Simulation summary

Compound & Space group & System & Method & Remark & Result \\
\hline
fluorinated (001)-oriented m-HfO$_{2}$ slab with 7.6 bridge-bonded F atoms per nm² & - & Si atom (bonded to 4 F, and to O of the surface) of intact adsorbed SiF4, coverage 0.95 × 10¹⁴ cm⁻² & r2SCAN on r2SCAN+rVV10 geometries & one of several forms of this termination; the surface is metastable, as it has a lower form; at best metastable, as a reacted form is lower & net Bader charge of the silicon atom in the ground state 3.27 e; net Bader charge of the core-ionized silicon atom, core-hole charge included 3.54 e; Bader electron gain ΔN of the adsorbate in response to core ionization (overestimates the transferred charge) 0.29 \\
clean CoSi$_{2}$(111) surface with Si–Co–Si trilayer termination & - & surface Si atom (bonded to 3 Co and 3 Si, and to N of the adsorbate; 0.1 Å below the adsorbate-free surface's top heavy atom) beside intact adsorbed benzotriazole, coverage 0.91 × 10¹⁴ cm⁻² & r2SCAN on r2SCAN+rVV10 geometries & - & net Bader charge of the silicon atom in the ground state 0.96 e; net Bader charge of the core-ionized silicon atom, core-hole charge included 0.09 e \\
Si on Ni's site in amorphous Ni55W45 & - & mean over sites & r²SCAN & a learned potential made the glass & Bader partial charge of silicon -0.04 e; QTAIM atomic volume of Si 12.1 Å3; magnetic moment per Si atom 0 μ_B; shortest interatomic distance from Si 2.27 Å \\
TiN & Fm$\bar{3}$m & (100) cleavage with Si replacing Ti atoms at the fracture plane, 1 Si per 4 primitive 2D cells (2.79 nm⁻²), neutral cell, 2.12 Å interlayer gap at the cut, mixed Ti/N termination on both sides, Si at the relaxed free surface after fracture & r²SCAN & - & partial charge on silicon from Bader analysis 2.69 e; closest Si-N contact 1.819 Å; height h_Si above the highest host surface atom -0.17 Å \\